GGA-PBE run on orthorhombic ordered Sn₀.₄Si₀.₆ in Imm2, +0.75% shear deformation between [100] and [001] finished: electronic density of states near the Fermi level (within about 0.2 eV) = 0.074 states/eV per atom, ΔE vs. the undeformed cell = 0.208 meV atom⁻¹, tangential stress = 0.336 GPa
GGA-PBEsol run on trigonal PbSiGe₂ in P3m1, under 6 GPa pressure finished: atomic volume = 24.6 Å^3/atom
GGA-PBE run on NiAs2 in Pa-3, on the lattice of PtAs2 finished: computed energy gap = 0.00 eV; vs measured: unstrained NiAs2 (β, rammelsbergite, marcasite type, Pnnm): band gap = 0.05 eV (ceramic, thermal gap, approximate, from data at 400-500 K, resistivity vs temperature)
LDA run on trigonal W₂V₂Se₃Te₅ in P3m1 finished: electronic density of states near the Fermi level (within about 0.4 eV) = 0.431 states/eV per atom, spin polarization near the Fermi level = -18.28 %, maximum atom-resolved spin moment = 0.677 Bohr magnetons
vdW-DF-C09 run on trigonal WMoSSe₃ in P3m1, under biaxial strain of -3% in the (0001) plane finished: computed direct band gap = 1.623 eV
PET-MAD-S 1.6 (machine-learned potential) run on tetragonal KYCdN₂ in P4̄m2 (remark: without LO-TO splitting) finished: highest optical phonon frequency at Γ = 412 1/cm
GGA-PBEsol run on orthorhombic Au₃Pd in Pmmn, keeping the Au₃In lattice finished: electronic density of states near the Fermi level (within about 0.2 eV) = 0.339 states/eV per atom
LDA run on perovskite-type RbNbO₃ in Amm2, -2.4% axial strain in the [001] direction finished: computed direct band gap = 2.689 eV
PET-MAD-S 1.6+D3(BJ) (machine-learned potential) run on tetragonal ordered Zr₀.₂₅Ti₀.₇₅O₂ in P4̄m2, under biaxial strain of +2.4% in the (001) plane finished: atomic volume = 12.2 Å^3/atom
r²SCAN run on monoclinic Cs₆FeCoO₅ in Cm finished: maximum atom-resolved spin moment = 3.470 Bohr magnetons
MACE-MPA-0+D3(BJ) (machine-learned potential) run on tetradymite-type Sb2SeTe2 in R-3m, +2% biaxial strain in the (0001) plane finished: lowest ω_opt(Γ) (< 0 if imaginary) = 53.96 1/cm
rev-vdW-DF2 run on orthorhombic B₆N₅Sb in Amm2 finished: electronic density of states near the Fermi level (within about 0.4 eV) = 0.128 states/eV per atom
GGA-PBEsol run on monoclinic SbAs in P2/m finished: electronic density of states near the Fermi level (within about 0.4 eV) = 0.220 states/eV per atom, configurational energy (R3m ordering taken as zero) = 34.86 meV atom⁻¹
HSE06@PBE run on GeC4Si3 in P3m1 finished: computed energy gap = 2.03 eV
PET-MAD-S 1.6 (machine-learned potential) run on rhombohedral Cd₄BeTe₅ in R3m finished: C44 = 11.67 GPa, VRH Poisson's ratio = 0.346, speed of sound (longitudinal, polycrystalline) = 3.242 km/s, aggregate shear-wave velocity V_S = 1.572 km/s, Debye temperature (elastic) = 164.6 K
GGA-PBE run on rhombohedral TlAuNP in R3m, under 3 GPa pressure (remark: doubtful) finished: avg. Fermi velocity v_F = 5.585 10⁵ m/s
HSE06@PBE run on orthorhombic RbAuO₂ in Cmcm finished: computed direct band gap = 3.836 eV
PET-OMAD-S (machine-learned potential) run on Zr3TeSe3S2 in R3 finished: bulk elastic modulus = 26 GPa
GGA-PBEsol run on Ti3AlC2 in P63/mmc, +1% biaxial strain in the (0001) plane, other dimensions held finished: electronic density of states near the Fermi level (within about 0.4 eV) = 0.323 states/eV per atom, ΔE vs. the undeformed cell = 3.363 meV atom⁻¹, mean in-plane stress (negative in compression) = 4.322 GPa
GGA-PBEsol run on Mg2CuCd in Fm-3m, on the lattice of Mg2AuCd finished: electronic density of states near the Fermi level (within about 0.2 eV) = 0.297 states/eV per atom, avg. Fermi velocity v_F = 11.99 10⁵ m/s, polycrystalline shear modulus in the Voigt-Reuss-Hill approximation = 19.72 GPa, E_Hill = 52.37 GPa, C11 = 58.09 GPa, C12 = 46.99 GPa
GGA-PBE run on cubic ordered AlP₀.₅Sb₀.₅ in F4̄3m finished: atomic volume = 25.3 Å^3/atom
GGA-PBEsol run on tetragonal Ru₂PtNi in P4/mmm finished: density ρ = 14.44 g/cc, average nearest-neighbour interatomic distance = 2.621 Å, a-axis lattice constant = 3.706 Å, lattice parameter c = 3.818 Å, average of the 12 shortest interatomic distances from the Ru site = 2.647 Å
GGA-PBEsol run on hexagonal BaBr₂ finished: density ρ = 5.061 g/cc, average nearest-neighbour interatomic distance = 3.265 Å, a-axis lattice constant = 8.397 Å, lattice parameter c = 4.790 Å, mean radius of the first coordination shell around the bromine site = 3.530 Å; vs measured: BaBr2 (C23, Pnma): density = 4.781 g/cm³
rev-vdW-DF2 run on tetragonal AuCl in I4/mmm finished: electronic density of states near the Fermi level (within about 0.2 eV) = 0.326 states/eV per atom, avg. Fermi velocity v_F = 6.215 10⁵ m/s
GGA-PBEsol run on NbWO4 in Cmmm, +1.2% biaxial strain in the (001) plane finished: atomic volume = 11.5 Å^3/atom
GGA-PBE run on tetragonal Ba₃HfSn₂O₉ in P4/mmm finished: directionally averaged hole effective mass (harmonic mean) = 1.932 m0
LDA run on ordered GeS₀.₅Se₀.₅, isolated sheet, +2.4% in-plane biaxial strain (remark: doubtful) finished: ionization potential (IP) = 5.17 eV
HSE06@PBE run on spinel Na₂WO₄, under biaxial strain of +1.6% in the (001) plane finished: computed energy gap = 6.39 eV
LDA run on CdI2-type PtSe₂, under biaxial strain of +2.4% in the (0001) plane (remark: without LO-TO splitting) finished: highest optical phonon frequency at Γ = 213 1/cm
MACE-MPA-0 (machine-learned potential) run on rhombohedral CaNd₂FeO₆ in R3̄ (remark: without LO-TO splitting) finished: highest optical phonon frequency at Γ = 500 1/cm
PET-OMAD-S (machine-learned potential) run on C15 SrAl₂ finished: bulk elastic modulus = 49 GPa
GGA-PBEsol run on rhombohedral CdMnSe₂ in R3̄m finished: atomic volume = 21.1 Å^3/atom